{"compound": "conversion of adsorbed IrHF5 and adsorbed hydrogen into adsorbed IrF5 and adsorbed H2 on Ir(111)", "method": "rev-vdW-DF2", "remark": "this method puts whole depositions too far uphill", "ΔE of reaction with adsorbates at infinite separation [eV]": 0.35}
{"compound": "single oxygen vacancy co-decorated with H and F near the amorphous Al2O3/amorphous InGaZnO4 heterointerface", "system": "z = 0.4 Å into amorphous Al2O3, with z = 0 at interface 2", "method": "HISS", "remark": "one site in one model; includes a wider rearrangement of the stack; an unsure charge correction; a lower structure may be missing; not checked against measurements", "energy of the passivating reaction with atom exchange against H2 and F2 molecules (negative when exothermic), Fermi level mid-gap in amorphous InGaZnO4 [eV]": -5.37, "passivation reaction energy (negative if exothermic) from HF (Fermi level at mid-gap of amorphous InGaZnO4) [eV]": -2.33}
{"compound": "amorphous Si3N4 slab terminated by F (4.3 per nm²) and NH (4.3 per nm²)", "system": "reaction HfCp(NMe2)3 → Hf(C5H5)(NMe2)2* + NMe2* (opening one of the surface's Si-N bonds; HfCp(NMe2)3 = (cyclopentadienyl)tris(dimethylamido)hafnium), 1.16 nm² supercell, gas pressure 10 Pa", "method": "transition-state theory on optB88-vdW//r²SCAN+rVV10", "remark": "r2SCAN+rVV10 missed its lab check on sticking probabilities; a higher saddle may lie on the way; crowded by its periodic images; its edge-sharing tetrahedra may be unusually reactive; one patch of a glass that a learned potential made; the adsorbed molecule has a nearly broken bond; the saddle covers only part of the step; the slab has a lower form; with estimated vibrations", "log10 of the forward rate constant from the adsorbed state (s⁻¹) at 250 °C": 10.5}
{"compound": "AlH(CH3)* decomposition to AlH* + CH3* on an Al-terminated γ-TiAl(110) slab", "method": "harmonic transition-state theory on optB88-vdW//rev-vdW-DF2", "remark": "the same calculation in rev-vdW-DF2 missed its lab check on barriers; no saddle was found on the path", "base-10 logarithm of the forward reaction rate constant in s⁻¹ at 200 °C": 8.1, "base-10 logarithm of the forward reaction rate constant in s⁻¹ at 300 °C": 9.0, "base-10 logarithm of the forward reaction rate constant in s⁻¹ at 400 °C": 9.7, "log10 of the reverse rate coefficient in s⁻¹ per surface site at 300 °C, for unit coverages of the reacting species": 11.4}
{"compound": "Heusler Ni2NbAl", "system": "r2SCAN-relaxed structure", "method": "r²SCAN + Boltzmann transport with a constant relaxation time", "remark": "this method missed its lab check on Hall coefficients for a constant mean free path; the lattice has imaginary phonons at 295 K in one or more functionals", "ordinary R_H (295 K, B → 0) [×10⁻¹⁰ m³/C]": 1.43}
{"compound": "bare Rh(111) facet", "system": "reaction Hf(NMe2)4 → Hf(NMe2)3* + NMe2* (dissociative adsorption), lateral cell area of 0.99 nm²", "method": "r²SCAN+rVV10", "remark": "crowded by its periodic images; r2SCAN+rVV10's magnetism here may be an artefact", "transition-state interatomic distance of the Hf–N bond broken in the reaction [Å]": 2.71, "lower bound on the imaginary frequency of the transition state [cm-1]": 60}
{"compound": "pristine p(2×2) Si(100) with tilted dimers versus an amorphous SiO2 surface with a coverage of 4.1 OH per nm²", "system": "initial uptake of methylsilane with no inhibitor, P_prec = 10 Pa", "method": "transition-state theory on rev-vdW-DF2//r²SCAN+rVV10 (no better than guessing on published processes)", "remark": "this method missed its lab check on sticking probabilities; first steps on ideal surfaces, not a film's selectivity; one patch of a glass that a learned potential made; the slab has a lower form; this approach missed its lab check on selectivity; uptake on bare Si may be too low", "log₁₀ of the uptake rate on bare Si relative to that on SiO2 (T = 400 °C)": 8.9, "log₁₀ of the uptake rate on bare Si relative to that on SiO2 (T = 500 °C)": 7.5}
{"compound": "Ru (0001), bare", "system": "reaction Ta(NMe2)5 → C10H29N5Ta* + H* (by C-H scission; Ta(NMe2)5 = pentakis(dimethylamido)tantalum) at a full inhibitor layer of bis(dimethylamino)dimethylsilane (bound by SiMe2(NMe2)2 → SiC6H17N2* + ½ H2; 1.9 per nm²), less one molecule per cell,, 1.57 nm² supercell, gas pressure 10 Pa", "method": "transition-state theory on optB88-vdW//r²SCAN+rVV10", "remark": "not checked against measurements; with estimated vibrations", "Arrhenius activation energy referenced to the adsorbed state at 250 °C [eV]": 0.40, "log10 of the forward rate constant from the adsorbed state (s⁻¹) at 250 °C": 5.8, "log10(k_rev/s⁻¹) at 250 °C": 8.7, "log10 of the reactive sticking coefficient at 250 °C": -1.4}
{"compound": "the gas-phase dissociation ZrCl3(dmp)⁺ → ZrCl2(dmp)⁺ + Cl", "system": "dmp: 3-dimethylaminopropyl", "method": "ωB97M-V//ωB97X-D3(BJ)", "remark": "not checked against measurements", "dissociation energy (T = 0 K) [eV]": 2.58}
{"compound": "amorphous SiO2 surface with an OH density of 4.1 nm⁻²", "system": "reaction O-H* + MoO2Cl2 → O-MoO2Cl* + HCl at a full inhibitor layer of hexamethyldisilazane (bound by SiMe3(NHSiMe3) + H* → SiC3H9* + SiC3H11N; 2.8 per nm²), slab cell with a surface area of 1.45 nm²", "method": "rev-vdW-DF2//r²SCAN+rVV10", "remark": "not checked against measurements; one patch of a glass that a learned potential made; the slab has a lower form", "energy of the transition state with respect to the separated reactants [eV]": 0.99, "energy barrier with respect to the adsorbed state [eV]": 1.32, "adsorbed-product state energy with respect to the isolated reactants [eV]": 0.34, "overall reaction energy, separated reactants to separated products [eV]": 0.50}
{"compound": "wurtzite-type AlN substituted with zinc on 6.25% of the cation sites and compensating nitrogen vacancies on 2.08% of the nitrogen sites", "system": "zero stress, one Al45Zn3N47 special quasirandom structure (SQS)", "method": "r2SCAN", "longitudinal sound velocity v_33^D [km s⁻¹]": 10.57}
{"compound": "amorphous indium zinc oxide with an atomic In:Zn ratio of 1:5", "system": "Zn atom (neighbours O at 1.92, 1.93, 1.96 and 1.97 Å; nearest metal Zn at 2.79 Å; 3.03 Å from the defect) at interstitial H (charge 0; as H on metal; nearest metals Zn at 1.7 Å, Zn at 1.8 Å, Zn at 2.1 Å, Zn at 3.0 Å and Zn at 3.1 Å)", "method": "r2SCAN", "remark": "a learned potential made the glass; the structure isn't a minimum in HSE06; this form is never the stable one in HSE06", "s-orbital spin population in the atom's PAW sphere [electrons]": -0.002, "atomic p spin population (PAW sphere) [electrons]": -0.003, "atomic d spin population ρ_d within the PAW radius [electrons]": 0.012}
{"compound": "F-43m InP host with sulfur incorporated at 3.12% of the phosphorus lattice positions (6.1×10²⁰ cm⁻³)", "system": "ordered neutral dopants, r2SCAN+rVV10 lattice parameters of the pristine host, spin-orbit coupling neglected", "method": "HSE06 on r²SCAN geometries", "remark": "not checked against measurements", "number of free electrons per dopant atom": 1, "calculated band gap E_g of the undoped host [eV]": 1.393}
{"compound": "In-Ga-Zn oxide (amorphous, 5:1:3 metal atomic ratio)", "system": "Zn atom (bonded to 4 O; 3.38 Å from the defect) at interstitial H (charge +1; as a hydroxyl; nearest metals Ga at 2.4 Å, Zn at 2.5 Å, Zn at 2.6 Å, Zn at 3.1 Å and Ga at 3.2 Å)", "method": "r2SCAN", "remark": "such values missed their lab check; a learned potential made the glass; includes a lasting rearrangement of the glass", "⁶⁷Zn quadrupole coupling constant (C_Q) [MHz]": 27.1, "asymmetry parameter of the nuclear quadrupole interaction": 0.55}
{"compound": "ZnF2 on W(110)", "method": "optB88-vdW//rev-vdW-DF2", "remark": "the same calculation in rev-vdW-DF2 missed its lab check; an adsorbate has partly split; some starts fell apart, so it may be short-lived", "adsorption energy E_ads (negative = bound) [eV]": -2.75, "ΔE_f (vs. Zn(s), HF(g), H2(g)) [eV]": -2.45}
{"compound": "zinc-blende BAs", "system": "Si-for-B substitution, q = +1, defect density 1×10²⁰ cm⁻³, without phonon-carrier scattering", "method": "HSE06 (partly with r²SCAN force constants) + T-matrix and Boltzmann transport", "remark": "the same calculation in r2SCAN missed its lab check on dopants that give free carriers", "lattice contribution to the thermal conductivity at 200 K [W/mK]": 412, "lattice contribution to the thermal conductivity at 400 K [W/mK]": 258, "lattice contribution to the thermal conductivity at 600 K [W/mK]": 193}